Formula & Symmetry & Method & States at Fermi level with spin-orbit coupling [per eV per atom] \\
\hline
AuMg23Y6 & Fm-3m & r2SCAN & 0.71 \\
Pt2Pd9Mn & P4/mmm & r2SCAN & 1.25 \\